At the DFT-PBEsol level, PbSSeSn (space group R3m) (at 1 gigapascals) shows a relative change in volume ΔV/V0 of -1.698 %. At the DFT-PBE level, Li4Cl3Br (space group R-3m) (at 2 GPa) shows a relative change in volume ΔV/V0 of -5.673 %. According to DFT-PBEsol, LaVO2S (space group P4/mmm) (at 8 GPa) has a relative change in volume ΔV/V0 of -5.389 %. According to DFT-r2SCAN, Rh2Si2Y (space group I4/mmm) (at 6 gigapascals) has a relative change in volume ΔV/V0 of -3.298 %. According to DFT-PBE, nitratine (NNaO3) (at 6 gigapascals) has a relative change in volume ΔV/V0 of -14.66 %. According to DFT-PBE, LaTaTe (space group P4/nmm) (at 4 gigapascals) has a relative change in volume ΔV/V0 of -6.720 %. At the DFT-PBEsol level, Au2GaGd2P (space group P-6m2) (at 4 gigapascals) shows a relative change in volume ΔV/V0 of -4.040 %. At the DFT-PBE level, HfS4Ti (space group P-4m2) (at 12 gigapascals) shows a relative change in volume ΔV/V0 of -9.924 %.